First-principles data

α-cristobalite SiO2(101) with a surface NH2 density of 4.9 nm⁻², etch step (*O)3SiF + HCl(g) → (*O)2SiClF + *OH (HCl breaking the Si-O back bond), 1.63 nm² supercell
functional: r²SCAN+rVV10
remark: the surface is metastable, as it has a lower form
E_HOMO (slab, before reaction, vs. vacuum): -5.86 eV
vacuum-aligned LUMO level of the starting slab: -0.60 eV
change in outward dipole moment per cell from the initial surface to the transition state: -0.32 e Å